Calculated properties

At the r2SCAN+rVV10//rev-vdW-DF2 level, solid Ni(C7H14NS2)2 (C7H14NS2 has SMILES CCCN(CCC)C(=S)[S-]) (molecular crystal, sp. gr. P-1, Z_prim = 2, one ordered configuration of the disordered crystal) (remark: the same calculation in rev-vdW-DF2 missed its lab check on differences between like compounds) shows a static sublimation energy without vibrational contributions of 186.8 kJ mol⁻¹ and a molar sublimation enthalpy Δ_subH_m(298 K) of 183.6 kJ mol⁻¹.
According to CCSD(T)//ωB97X-D3(BJ), the gas-phase dissociative electron attachment e⁻ + GeMe3(OH) → GeMe2(OH) + CH3⁻ (remark: not checked against measurements) has a 0 K thermochemical threshold energy of 3.41 eV.
According to r2SCAN+rVV10, single Sb atom on Se-deficient freestanding monolayer InSe, one Se atom removed from the top surface (TS for passing through the sheet) has a ΔE_def(sheet) of 4.22 eV.
According to r2SCAN+rVV10, the MoO2Cl2 adsorption complex on clean W(110) (coverage 0.88 × 10¹⁴ cm⁻², molecular state) (remark: partly dissociated, with a bond stretched by over 18%; at best metastable, as a reacted form is lower in r2SCAN+rVV10) has an adsorption-induced deformation energy of the surface of 0.55 eV, a ΔE_def of the adsorbate of 8.20 eV, an interaction energy (E_int) of the distorted fragments, adsorbate and surface of -13.94 eV, a nonlocal dispersion contribution to the adsorption energy of -0.71 eV, a ΔE_ZPE on adsorption of -0.01 eV and a highest normal-mode wavenumber of the adsorbate in the harmonic approximation of 507 1/cm.
At the RPBE level, an In DB (neighbors: 2 P, 1 O) near the HfO2/InP(001) interface (In-terminated InP) (0.9 Å into the InP from interface 2, the lower cation-terminated (001) face of InP against HfO2, total charge 0, reaction: In• + H2 → In-H + H) (remark: one path at one site in one model; the released atom ends up bonded, not free; not checked against measurements) shows a TS energy referenced to the separated reactants, neutral dangling bond and gas-phase H2 of 2.10 eV, an energy of the final state with respect to the neutral dangling bond plus free H2 of 1.71 eV and a reaction energy at infinite separation of reactants and products of 2.34 eV.
At the rev-vdW-DF2 on r2SCAN+rVV10 geometries level, one triplet O2 molecule in organosilicate glass (SiCOH) with two methyl groups to three Si (modelled as Si27C18O45H54) (at one cell's bottleneck, centred 1.75 Å from the nearest atom of the undisturbed glass, closest contact O to H 2.57 Å) (remark: not checked against measurements; the glass is a bond-switching model; the search can miss sites where the gas takes an electron or reacts; what the saddle joins is unconfirmed; the top is approximate, as no saddle converged) shows an activation energy for permeation, from the gas phase to the top of the easiest path through the glass of -0.03 eV and an energy barrier for diffusion along the easiest path through the glass (highest point minus lowest-energy site) of 0.22 eV.
According to RPBE//r2SCAN+rVV10, the reaction O-H* + HfCl4 → O-HfCl3* + HCl (first ligand exchange) on hydroxylated rutile SnO2(110), with 4.7 terminal OH and 4.7 bridging OH per nm² (1.29 nm² cell) (remark: r2SCAN+rVV10 missed its lab check on barriers; a higher saddle may lie on the way; a more strongly bound state lies off this path; sensitive to the slab's thickness) has an activation barrier relative to the adsorbed state of 0.59 eV and an energetic span of the reaction path, desorption included (largest rise from any state to a later one) of 0.59 eV.
According to transition-state theory on PBE0-D3(BJ), the gas-phase reaction SiCl3(OtBu) → SiCl3(OH) + Me2C=CH2 (remark: not checked against measurements) has a common logarithm of the unimolecular rate coefficient in the high-pressure limit (s⁻¹), 200 °C of -6.6, a common logarithm of the unimolecular rate coefficient in the high-pressure limit (s⁻¹), 300 °C of -3.0 and a common logarithm of the unimolecular rate coefficient in the high-pressure limit (s⁻¹), 400 °C of -0.5.
According to r2SCAN, an O atom (neighbours Ga at 1.83 Å (which has 4 O), In at 1.98 Å (5 O), In at 2.13 Å (6 O); 1.99 Å from the defect) at an O vacancy (charge +1; the missing O was bonded to 1 In, 1 Ga and 2 Zn; nearest metals Zn at 1.9 Å, Zn at 1.9 Å, Ga at 2.0 Å, In at 2.4 Å and In at 3.3 Å) in amorphous multicomponent oxide with In, Ga and Zn cations in a mole ratio of 2:3:1 (remark: not checked against measurements; a learned potential made the glass; the structure isn't a minimum in HSE06; this form is never the stable one in HSE06) has a ¹⁷O a_iso of -29.0 MHz, a ¹⁷O HFC tensor principal value of least magnitude of -19.1 MHz, an intermediate-magnitude principal value of the ¹⁷O hyperfine tensor of -19.3 MHz and a ¹⁷O hyperfine coupling Azz (largest-magnitude principal value) of -48.6 MHz.
At the optB88-vdW//r2SCAN+rVV10 level, MoOF4 adsorbed on a full inhibitor layer of bis(dimethylamino)dimethylsilane (bound by SiMe2(NMe2)2 → SiC4H12N* + C2H6N*; 1.1 per nm²), less one molecule per cell, on clean TiN(100) surface (surface cell area 1.78 nm²) (remark: not checked against measurements; its electronic state is in doubt) shows a non-dissociative adsorption energy (negative if bound) of -4.95 eV.
At the optB88-vdW on rev-vdW-DF2 geometries level, an ordered monolayer of the thiol C4H10S (R-SH → RS* + ½ H2, R = butyl) on adsorbate-free Co(0001) surface (molecular coverage 3.81 nm⁻², 1 per periodic cell) (remark: not checked against measurements) shows a reaction energy per molecule relative to the uncoated surface and gas-phase molecules (negative = favorable) of -2.02 eV.
According to r2SCAN on r2SCAN+rVV10 geometries, reacted Cl2 (split into 2 × Cl (on Mo)) on bare Mo(110) (coverage 0.89 per nm²) (remark: other products may be lower) has a work function Φ of the adsorbate/substrate system of 4.51 eV.
According to RPBE on rescaled r2SCAN geometries, a free-standing 2.99 nm thick (0001) film of Ru (space group P63/mmc) (14 atomic layers, with 7.9 O atoms/nm² adsorbed in an ordered layer on the top face, 300 K, current along [1-100]) (remark: not checked against measurements; a slightly lower magnetic state may exist) has a ballistic-limit G/W of 51.1 G₀/nm, a ballistic conductance normalised to cross-sectional area of 1.31 ×10¹⁵ S/m², a ballistic G/A as a fraction of the bulk value of 0.950, a (σ/τ)/(σ/τ)_bulk at equal constant τ of 0.739 and a ballistic conductance relative to the clean film along the same crystal direction of 0.907.
According to CCSD(T)//ωB97X-D3(BJ), the dissociative attachment process e + RuH(PF3) → H⁻ + Ru(PF3) in the gas phase (remark: not checked against measurements) has a 0 K thermochemical threshold energy of 2.20 eV.
According to r2SCAN, an O atom (bonded to 1 Ga and 3 Zn at 1.90 to 2.16 Å) in amorphous Ga-Zn oxide (Ga:Zn = 1:5) (defect-free, quenched sample 2) (remark: such values missed their lab check; a learned potential made the glass) has a C_Q (e²qQ/h) of ¹⁷O of -2.90 MHz and an asymmetry parameter η of the electric field gradient tensor of 0.29.
At the ωB97M-V//ωB97X-D3(BJ) level, H + SnCl2 → HCl + SnCl (abstraction, gas phase) shows an Eckart tunnelling factor κ at 100 °C for the highest TS of 1, an Eckart tunnelling factor κ at 200 °C for the highest TS of 1, an Eckart tunnelling factor κ at 300 °C for the highest TS of 1 and an Eckart tunnelling factor κ at 400 °C for the highest TS of 1.
According to ωB97M-V//ωB97X-D3(BJ), gaseous Sc(OMe) (name: methoxoscandium) (remark: not checked against measurements; spin-contaminated) has an anion VDE of 0.60 eV.
According to CCSD(T)//ωB97X-D3(BJ), the gas-phase dissociative ionization e⁻ + IrF2Cl → IrF2 + Cl⁺ + 2 e⁻ (remark: not checked against measurements) has a 0 K thermochemical threshold energy of 15.40 eV.
According to LAK on r2SCAN geometries, an O atom (bonded to 2 Ga and 1 Zn at 1.82 to 2.03 Å) in amorphous multicomponent oxide with In, Ga and Zn cations in a mole ratio of 1:1:2 (quenched structure 5, no defects) (remark: such values missed their lab check; a learned potential made the glass) has a C_Q (e²qQ/h) of ¹⁷O of 4.92 MHz.
According to PBE0-D3(BJ)//ωB97X-D3(BJ), In⁺ formation with allyl radical loss by electron impact in the gas phase (e + In(C3H5) → In⁺ + C3H5 + 2e) (remark: not checked against measurements; a structure keeps a stray imaginary mode) has a 0 K thermochemical threshold energy of 7.67 eV.
At the r2SCAN level, a Zn atom (bonded to 4 O; 2.60 Å from the defect) at an O vacancy holding one H (charge +1; as H on metal; the missing O was bonded to 2 In and 2 Zn; nearest metals Zn at 1.8 Å, In at 2.1 Å, In at 2.5 Å, Zn at 2.6 Å and In at 3.1 Å) in amorphous multicomponent oxide with In, Ga and Zn cations in a mole ratio of 3:1:2 (remark: such values missed their lab check; a learned potential made the glass) shows an electric quadrupole interaction constant C_Q(⁶⁷Zn) of 21.6 MHz and an asymmetry parameter η of the electric field gradient tensor of 0.55.
According to rev-vdW-DF2//r2SCAN+rVV10, the reaction B2H6(g) → BH3* + BH3(g) (dissociative adsorption; one BH3 stays on the Si atom) at the two atoms of one dimer (bare Si and bare Ge) on otherwise hydrogen-terminated Si(001) 2x1 surface (2.36 nm² supercell) (remark: r2SCAN+rVV10 missed its lab check on barriers; a lower path may exist; no saddle was found) has an activation barrier relative to the adsorbed state of 1.08 eV and an energetic span of the reaction path, desorption included (largest rise from any state to a later one) of 1.08 eV.
At the r2SCAN level, the polar Pca2₁ phase of ZrO2 with 3.12 cat.% Be and compensating vacancies on 1.56% of O sites ((111) epitaxial film, +2% biaxial strain, alloy modeled by one Zr31BeO63 SQS) (remark: not checked against measurements; the polar phase is strongly distorted) shows an a-axis length of 5.329 Å, a b-axis lattice parameter of 5.132 Å and a cell length c of 5.111 Å.
According to HSE06 at r2SCAN's lattice, N_i in baddeleyite-type hafnium oxide (charge 0, at a 3-fold site of O, C1 symmetry, local vibrational mode: the only one, mainly a stretch of O-N) (remark: its lab check passed, but had no case like this) has a harmonic wavenumber ν̃ of 1078 1/cm.
According to scalar-relativistic MP2, a two-atom system of uncharged Be and La in free space (lowest-lying state found, measured from the free-atom dissociation limit) (remark: not checked against measurements) has an interatomic potential at 1.6 Å of 5.526 eV, an interatomic potential at 2 Å of 1.043 eV, an interatomic potential at 2.2 Å of 0.167 eV and an interatomic potential at 2.4 Å of -0.201 eV.
At the r2SCAN level, In/Ta co-substituted Pca2₁ HfO2 (In on 6.25% of cation sites, Ta on 6.25% of cation sites) (σ = 0, Hf28In2Ta2O64 SQS (one configuration), monodomain, direction 1 = longest axis, direction 3 = +P defined from the fluorite structure) (remark: not checked against measurements) shows an e33 of -1.33 C/m², an e31 of -2.14 C/m², an e32 of -1.47 C/m², an e15 of -0.33 C/m² and an e24 of 0.62 C/m².
According to r2SCAN, orthorhombic Pca2_1 HfO2:Zr with Zr on 75% of cation sites and the dopants put into adjacent cation planes in turn, the planes normal to the polar phase's c axis (0 GPa, relaxed Zr24Hf8O64 supercell, single domain, 1-axis on the long axis, 3-axis on the polarization vector as defined from cubic fluorite) (remark: not checked against measurements) has a 33 component of the piezoelectric strain tensor d of -1.8 pm/V, a 31 component of the piezoelectric strain tensor d of -3.7 pm/V, a 32 component of the piezoelectric strain tensor d of -2.6 pm/V, a 15 component of the piezoelectric strain tensor d of -3.5 pm/V, a 24 component of the piezoelectric strain tensor d of 8.0 pm/V and a film piezoelectric modulus d33,f under substrate clamping, along c of -3.66 pm/V.
At the ωB97M-V//ωB97X-D3(BJ) level, the entrance-channel complex of the gas-phase ScCl3 + SiCl3 → ScCl2 + SiCl4 abstraction (multiplicity: doublet) (remark: not checked against measurements) shows an enthalpy minus the summed enthalpies of the isolated reactants, all at 298 K of -67.4 kJ mol⁻¹.
At the PBEsol + Landauer transport level, the asymmetric 55.9° tilt grain boundary about [110], (-1 1 11)/(-7 7 5) in CsCl-type RuAl (remark: the same calculation in r2SCAN missed its lab check on pure metals' clean boundaries; a form of nearly equal energy has another resistance) shows a specific resistance of 1.13 fΩ m², a 1 − T̄ for electrons incident from the (-1 1 11) grain (T̄ = mean transmission probability) of 58.6 %, a 1 − T̄ for electrons incident from the (-7 7 5) grain (T̄ = mean transmission probability) of 61.5 % and an areal Landauer conductance of 0.5314 ×10¹⁵ S/m².
According to HISS, oxygen interstitial defect in a-Ga-Zn-O, Ga/Zn = 1/1 (peroxide when q = 0, with d(O–Zn) = 1.96, 1.98 Å for one O, d(O–Ga) = 1.91 Å and d(O–Zn) = 2.17 Å for the other, εF at the CBM, O-rich limit (½O2 reference)) (remark: a learned potential made the glass; not checked against measurements, and a related check on crystals missed; one site in one model) has an E_f (q = 0) of 0.90 eV and an E_f (q = -2) of -2.45 eV.
At the ωB97M(2)//PBE0-D3(BJ) level, gaseous NiCl2(CO) (remark: a ground state's spin is unsure) shows an energy of the broken-symmetry singlet relative to the triplet of -5.7 kJ mol⁻¹.
At the ωB97X-D3(BJ) level, gaseous SiCl(OH)⁺ (doublet, cation of: chloro(hydroxo)silicon) shows a harmonic wave number ν̃ of vibration 1 of 6 in order of increasing energy of 248 1/cm, a harmonic wave number ν̃ of vibration 2 of 6 in order of increasing energy of 415 1/cm, a harmonic wave number ν̃ of vibration 3 of 6 in order of increasing energy of 598 1/cm, a harmonic wave number ν̃ of vibration 4 of 6 in order of increasing energy of 665 1/cm, a harmonic wave number ν̃ of vibration 5 of 6 in order of increasing energy of 1066 1/cm and a harmonic wave number ν̃ of vibration 6 of 6 in order of increasing energy of 3816 1/cm.